Computed values

Calculations on C15 ZrV2 ((001) in-plane biaxial strain of -3.6%) with r2SCAN yield a density of 6.570 g/cm^3, a mean NN distance of 2.654 angstrom, a smallest first-neighbour distance of zirconium of 2.961 angstrom, a longest Zr bond length in the first coordination shell of 3.183 angstrom and a strain perpendicular to the (001) plane of 6.398 %. In the lab, unstrained ZrV2 (Fd-3m) shows a density of 6.4 g/cm³.
With r2SCAN, we obtain for Ni7AuIn4 in P-6m2 (under an applied pressure of 16 GPa) a density of states within about 0.4 eV of the Fermi energy of 0.561 states/eV per atom.
Calculations on a two-dimensional (2D) nanosheet of MoVS4 with r2SCAN yield a density of states within about 0.2 eV of the Fermi energy of 0.473 states/eV per atom.
With LDA, we obtain for K4SbVO6 in P3 (remark: doubtful: it includes the strain energy of another functional's geometry) a ΔEf of -1.96 eV per atom.